Simulation summary

* ZnO (wurtzite), Mg content 33.3% of cation sites, (0001) thin film under +3% biaxial strain, one quasirandom Zn32Mg16O48 supercell, monodomain state: r2SCAN+rVV10 clamped-ion piezoelectric stress constant e33 -0.36 C/m², internal-strain part of the piezoelectric stress constant e33 2.59 C/m², clamped-ion elastic stiffness constant c33 249 GPa
* Ge-doped tetragonal ZrO2 (P42/nmc) with 6.25% of the cation sites substituted, epitaxial constraint: polar phase (111), biaxial strain +2%, orientation of lowest energy for this phase, 1 SQS, Zr30Ge2O64: r2SCAN+rVV10 (remark: this method missed its lab check; the polar phase is strongly distorted; the tetragonal cell is distorted, and is tetragonal only on average) energy referenced to the polar Pca21 film -19.6 meV per formula unit
* clean Ru(0001), surface Ru atom (bonded to 9 Ru, and to O and Ru of the adsorbate; 0.1 Å above the adsorbate-free surface's top heavy atom) beside the adsorbed product of the step RuO4 → RuO3* + O*, adsorbed at an areal density of 0.99/nm²: PBEsol ΔSCF on r2SCAN+rVV10 geometries (remark: its lab check passed, but had no case like this; the product may have lower forms) Ru 3d5/2 core-electron binding energy (CEBE) from E_F on a scale anchored to one measured line 280.14 eV, Ru 3d5/2 core-level shift with respect to the substrate line 0.15 eV
* Mo adatom on a pseudomorphic monolayer of Pd on Mo(110): r2SCAN+rVV10 (remark: this method missed its lab check on metal adatoms; functionals disagree on its spin; the added element's arrangement is assumed) atomic adsorption energy with respect to the isolated atom (negative means binding) -2.669 eV
* (101) surface of α-cristobalite SiO2 with 4.9 fluorine atoms per square nanometer, etch step (*O)SiF3 + CF2(g) → SiF3-CF2-*O (CF2 inserting into the Si-O back bond; once the site has reacted with 2 HF), A_cell = 1.63 nm²: transition-state theory on RPBE//r2SCAN+rVV10 (remark: r2SCAN+rVV10 missed its lab check on barriers) log10(r/s⁻¹) for barrier crossing per vacant site from the gas at 1 Torr and 25 °C -17.5, log10(r/s⁻¹) for barrier crossing per vacant site from the gas at 1 Torr and 250 °C -9.9, log10(r/s⁻¹) for barrier crossing per vacant site from the gas at 1 Torr and 600 °C -5.6
* gaseous AlCl3(NMe3), name: trichloro(trimethylamine)aluminium: ωB97M-V without VV10//ωB97X-D3(BJ) (remark: not checked against measurements) average static electronic dipole polarizability 16.1 Å³
* yttrium–oxygen bond rupture by H2O2 in water, with the oxygen–oxygen bond preserved, for the Y(OH)2(H2O)–OSi(OH)3 cluster representing yttrium silicate, microsolvated by 3 extra waters, 1 mol/L etchant, metal binds the entering ligand first: ωB97M-V/C-PCM//B3LYP-D4 (remark: this method missed its lab check; the change with temperature is unreliable; the metal has fewer neighbors than in many solids, so may react far more easily than its film; the metal may hold too few waters; ωB97M-V's barriers on metals are below measured ones; forms with a further bridge, which can be much lower, were left out) log₁₀(k_TST/s⁻¹) per bond (80 °C, [etchant] = 1 M) 4.6
* Mo3Si (Pm-3n), vacant molybdenum site (VMo): r2SCAN (remark: this method missed its lab check on diffusion in compounds) effective formation energy at 300 °C and exact stoichiometry 2.03 eV
* Si2W, (3 2 -3) face, C11b structure, unreconstructed, vicinal to (110): r2SCAN+rVV10 on rescaled PBEsol geometries (remark: not checked against measurements) E_vac − E_F 4.42 eV
* reaction H2* → 2 H* on Si-terminated C54-TiSi2(111): r2SCAN+rVV10//rev-vdW-DF2 (remark: the same calculation in rev-vdW-DF2 missed its lab check; DFT didn't follow the whole path) forward activation barrier from the adsorbed reactant 0.14 eV, saddle-point energy with respect to the gaseous reactant 0.10 eV
* AlOs (Pm-3m), vacant osmium site (VOs): r2SCAN (remark: this method missed its lab check on diffusion in compounds; uses lower magnetic states in which it wasn't relaxed) migration barrier 2.86 eV, Q (formation plus migration), stoichiometric crystal at 300 °C 4.35 eV
* the gas-phase ion-pair formation e⁻ + AsMe2(NHMe) → AsMe2⁻ + NHMe⁺ (rearranged) + e⁻: PBE0-D3(BJ)//ωB97X-D3(BJ) (remark: not checked against measurements) thermochemical reaction threshold ΔE(0 K) 8.08 eV
* reduced-density amorphous InGaZnO4 (ρ = 5.24 g cm⁻³), interstitial H (charge 0; with a neutral H atom or a hole on O): r2SCAN (remark: not checked against measurements; a learned potential made the glass; such forms are almost never the stable ones; some sites ionize in HSE06) rms width of the whole ESR spectrum from In, Ga and H hyperfine splittings (mean of 7 sites) 21.0 mT, total In, Ga and H hyperfine broadening of the ESR signal (1σ), lowest of 7 sites 14.7 mT, second-moment width √M_2 of the whole EPR spectrum from In, Ga and H hyperfine couplings (highest of 7 sites) 36.0 mT, standard deviation (1σ) across 7 sites of the overall rms ESR linewidth from In, Ga and H hyperfine coupling 6.9 mT
* pair of neutral Na and Cr atoms in vacuum, classical trajectories on the repulsive branch of the lowest potential curve found, at the stated c.m. energy: scalar-relativistic PBE0 (remark: not checked against measurements) momentum-transfer cross section at 100 eV 2.85 Å², momentum-transfer cross section at 300 eV 1.51 Å², momentum-transfer cross section at 1000 eV 0.692 Å², momentum-transfer cross section at 3000 eV 0.312 Å²
* gas-phase dissociative electron attachment e⁻ + Hf(NMe2)2(OEt) → Hf(NMe2)(OEt)⁻ + NMe2: B2GP-PLYP-D3(BJ)//ωB97X-D3(BJ) (remark: not checked against measurements) thermochemical reaction threshold ΔE(0 K) 3.74 eV
* monolayer SnTe in the SnS structure, biaxially strained by +2%, initialized in a polar state and then relaxed: r2SCAN (remark: not checked against measurements) lattice parameter (armchair) 4.783 Å, zigzag lattice parameter a_zz 4.595 Å, thickness from atomic positions (z_max − z_min) 2.93 Å, polar shift of the metal sublattice along the armchair direction 0.376 Å, in-plane polarization P_2D 295 pC/m, cation effective charge over the full polar displacement 5.4 e
* gaseous HfS2, name: hafnium disulfide: B2GP-PLYP-D3(BJ)//ωB97X-D3(BJ) (remark: not checked against measurements) vertical IP 8.54 eV, adiabatic ionisation energy 8.16 eV, vertical electron affinity 2.34 eV, EA_adiab 2.43 eV, vertical electron detachment energy of the anion 2.59 eV
* gaseous Zr(nPr)4: PBE0-D3(BJ) total dipole moment 0.37 D, HOMO level -6.66 eV, computed H-L gap 5.85 eV, zero-point vibrational energy 962.0 kJ mol⁻¹, S°(298 K) 643 J/(mol K), harmonic wavenumber of the most intense infrared absorption 3115 cm⁻¹
* OH/H-terminated Si0.5Ge0.5(100) (OH on Si and H on Ge in each dimer, alternating sides of the row), etch step (*Ge)2(*GeH)Si(OH) + HF(g) → (*Ge)2(*GeH)SiF + H2O(g) (HF replacing OH), central Si with r(Si–O) = 1.66 Å and r(Si–Ge) = 2.39, 2.39, 2.46 Å before reaction, scissile bond 1.66 Å, A_cell = 1.22 nm²: r2SCAN+rVV10 (remark: its k-points omit Γ, so the gap may be too wide; one random arrangement of the alloy) vacuum-aligned lowest unoccupied level of the product slab, free of gaseous products -3.47 eV
* amorphous Ga-Zn oxide (Ga:Zn = 2:1), O atom (bonded to 2 Ga and 1 Zn at 1.83 to 1.93 Å), defect-free, quenched sample 1: HSE06 on r2SCAN geometries (remark: such values missed their lab check; a learned potential made the glass) ¹⁷O QCC (C_Q) 4.95 MHz
* the reaction CHC* → C2* + H* on Al-terminated Al3Ta(110): harmonic transition-state theory on rev-vdW-DF2 (remark: this method missed its lab check on barriers) log10 k_fwd (s⁻¹) at 200 °C 4.4, log10 k_fwd (s⁻¹) at 300 °C 6.0, log10 k_fwd (s⁻¹) at 400 °C 7.1, common logarithm of the rate constant of the back reaction in s⁻¹ per site, at 300 °C and unit coverages 11.2
* the aqueous cleavage of the Si-O bond of Si(CH3)3-OSiH3 (a cluster model of a low-k organosilicate) by acetic acid, 3 further explicit waters, etchant at 1 mol/L, an alternative to the lowest path found, direct path with no adduct: ωB97M-V/C-PCM//B3LYP-D4 (remark: this method missed its lab check) Gibbs free energy barrier at 25 °C (largest rise from the reactants or any preceding minimum) 134.8 kJ mol⁻¹
* Σ55 (756)[11-2] symmetric tilt grain boundary in fcc Cu: r2SCAN (remark: not checked against measurements) separation work 2.69 J/m^2
* RhCl(PF3) on Cl-precovered Rh(111) (6.0 Cl/nm²), slab cell with a surface area of 1.01 nm²: optB88-vdW//rev-vdW-DF2 (remark: the same calculation in rev-vdW-DF2 missed its lab check on clean surfaces; the layer rearranges into a higher form than its reference, and a lower one may exist; an adsorbed state may be short-lived) formation energy E_f with respect to solid rhodium and gaseous HCl, HF, PH3 and H2 -2.10 eV, adsorption energy relative to that on the clean surface (positive = destabilized) 1.34 eV